Simulation summary

1. Bi12SiO20 [I23]: r2SCAN+rVV10, corrected for spin-orbit coupling formation energy per atom -1.38 eV atom⁻¹